Computed values

* In$_5$AlCu$_4$Ni$_4$ (space group Amm2): r2SCAN volume per atom 14.6 Å³/atom
* (101) Sn$_4$AuNi surface (space group P4/mmm), d$_{slab}$ = 3.7 Å: HSE06 DOS within ~0.2 eV of E$_F$ 0.433 states/eV per atom
* Ca$_2$O$_2$Cl$_3$ (space group C2/m): HSE06 calculated energy band gap 0.00 eV
* MgZrAl (space group P-62m), (10-10) surface, 20.4 Å film: r2SCAN+rVV10 (remark: doubtful: it includes the strain energy of another functional's geometry) surface energy 1.75 J m-2
* (010) Ba$_2$CN$_2$I$_2$ surface (space group C2/m), d$_{slab}$ = 4.7 Å: vdW-DF2 electron affinity 2.81 eV
* Ga4GeSb2Te (space group I-42m), P substituting for Sb, 1 in 10: r2SCAN ΔE$_{sub}$ -0.35 eV
* RhNb, (101) film, ~11 Å thick: PBEsol length of lattice vector a 2.832 Å, b-axis lattice constant 4.758 Å, mean distance to the closest neighbouring atom 2.648 Å, thickness excluding van der Waals radii 9.241 Å
* Zr3GeO8 (space group I-42m): HSE06 calculated largest spacing between adjacent energy levels near the Fermi level 5.745 eV, calculated highest occupied to lowest unoccupied eigenvalue gap 5.745 eV
* AuTi$_4$C$_2$Sb (space group P$\bar{6}$m2): r2SCAN length of lattice vector a 3.147 Å, c lattice constant 13.40 Å
* Al$_3$Cr (space group I4/mmm), Mo-for-Cr substitution, site fraction 1/8: PBEsol DOS within ~0.4 eV of E$_F$ 0.416 states/eV per atom, spin polarization P close to the Fermi level -1.34 %, total spin magnetic moment of the cell 0.867 μB, largest local magnetic moment (spin contribution) 1.895 μB
* (100) Pd$_2$TeSe$_2$S surface (space group P2$_1$), d$_{slab}$ = 12.2 Å: PBEsol DOS within ~0.2 eV of E$_F$ 0.378 states/eV per atom
* Ga$_2$BaSi$_2$ (space group Cmcm): SevenNet-l3i5 (machine-learned potential) formation energy per atom -0.32 eV/atom
* AlIn$_3$As$_2$Sb$_2$ (space group P1), neutral Al vacancy, 32-atom host supercell: HSE06 calculated largest spacing between adjacent energy levels near the Fermi level 0.525 eV, calculated highest occupied to lowest unoccupied eigenvalue gap 0.000 eV
* HfGe$_2$ (space group P3$_2$12), Zr-for-Hf substitution, site fraction 1/9: r2SCAN DOS within ~0.4 eV of E$_F$ 0.342 states/eV per atom
* MgHf4Zn (space group P4/mmm), (101) surface, 12.2 Å film: MACE-MPA-0 (machine-learned potential) surface energy 1.72 J m-2
* (10$\bar{1}$0) In$_3$PtIr$_2$Mg$_3$ surface (space group P$\bar{6}$2m), d$_{slab}$ = 13.2 Å: PBEsol work function 4.12 eV